Calculated properties

[r2SCAN+rVV10] Si-Al-Ca-O-N glass (cation ratio Si:Al:Ca = 50:36:14, N/(N+O) = 0.3) (remark: a learned potential made the glass): density = 2.880 g/cm³, Young's modulus = 128 GPa, mean coordination of the cations = 4.42, mean bond length = 1.878 Å, formation energy = -2.51 eV/atom
[a learned potential] As–Se–S glass (29 at.% As, 45.4 at.% Se and 25.6 at.% S): density = 3.703 g/cm³, number density = 33.89 atoms/nm³, mean coordination = 2.29
[r2SCAN+rVV10] Zn₀.₅Ge₀.₂₆Si₀.₂₄Ox glass (remark: a learned potential made the glass): density = 4.381 g/cm³, Young's modulus = 79.2 GPa, mean coordination of the cations = 4.32, mean bond length = 1.859 Å, formation energy = -2.02 eV/atom
[r2SCAN+rVV10] Al-B-O-N glass (cation ratio Al:B = 76:24, N/(N+O) = 0.24) (remark: a learned potential made the glass): density = 2.943 g/cm³, Young's modulus = 157 GPa, mean coordination of the cations = 4.10, mean bond length = 1.756 Å, formation energy = -2.57 eV/atom
[a learned potential] Al₀.₄₀₅Y₀.₃Si₀.₂₉₅Ox glass: density = 3.487 g/cm³, number density = 76.98 atoms/nm³, mean coordination of the cations = 4.911
[r2SCAN+rVV10] Zn₀.₄₅Si₀.₃W₀.₁₄In₀.₁₁Ox glass (remark: a learned potential made the glass): density = 4.904 g/cm³, Young's modulus = 73.8 GPa, mean coordination of the cations = 4.43, mean bond length = 1.887 Å, formation energy = -2.22 eV/atom
[a learned potential] amorphous Si45Al35La20 oxide: density = 3.353 g/cm³, number density = 71.04 atoms/nm³, mean coordination of the cations = 4.694
[r2SCAN+rVV10] Si-B-O-N glass (cation ratio Si:B = 78:22, N/(N+O) = 0.7) (remark: a learned potential made the glass): density = 2.765 g/cm³, Young's modulus = 190 GPa, mean coordination of the cations = 3.83, mean bond length = 1.667 Å, formation energy = -1.50 eV/atom
[r2SCAN meta-GGA] glassy Co–Sc (85 at.% Co and 15 at.% Sc) (remark: a learned potential made the glass): density = 7.594 g/cm³, mean coordination = 12.5, mean bond length = 2.607 Å, formation energy = -0.0177 eV/atom
[r2SCAN+rVV10] Zn₀.₅₂In₀.₂₈W₀.₂Ox glass (remark: a learned potential made the glass): density = 6.517 g/cm³, Young's modulus = 85.8 GPa, mean coordination of the cations = 4.95, mean bond length = 2.023 Å, formation energy = -1.85 eV/atom
[r2SCAN+rVV10] Bi₀.₄₁Ti₀.₃₈Pb₀.₂₁Ox glass (remark: a learned potential made the glass): density = 7.159 g/cm³, Young's modulus = 56.0 GPa, mean coordination of the cations = 5.28, mean bond length = 2.199 Å, formation energy = -2.20 eV/atom
[r2SCAN+rVV10] Si₀.₅B₀.₃₅Al₀.₁₅Ox glass (remark: a learned potential made the glass): density = 2.149 g/cm³, Young's modulus = 55.8 GPa, mean coordination of the cations = 3.66, mean bond length = 1.566 Å, formation energy = -2.83 eV/atom
[r2SCAN+rVV10] amorphous La50Nb37Ba13 oxide (remark: a learned potential made the glass): density = 5.578 g/cm³, Young's modulus = 63.1 GPa, mean coordination of the cations = 6.55, mean bond length = 2.369 Å, formation energy = -3.39 eV/atom
[a learned potential] Ga–As–Te–Se glass (10 at.% Ga, 40 at.% As, 17.5 at.% Te and 32.5 at.% Se): density = 4.751 g/cm³, number density = 33.68 atoms/nm³, mean coordination = 2.689
[r2SCAN+rVV10] Si₀.₅₇Al₀.₂₇Y₀.₁₆Ox glass (remark: a learned potential made the glass): density = 2.947 g/cm³, Young's modulus = 83.8 GPa, mean coordination of the cations = 4.44, mean bond length = 1.822 Å, formation energy = -3.17 eV/atom
[r2SCAN+rVV10] Ge₀.₄₄Al₀.₂₅Zr₀.₂Si₀.₁₁Ox glass (remark: a learned potential made the glass): density = 4.037 g/cm³, Young's modulus = 89.1 GPa, mean coordination of the cations = 4.64, mean bond length = 1.857 Å, formation energy = -2.56 eV/atom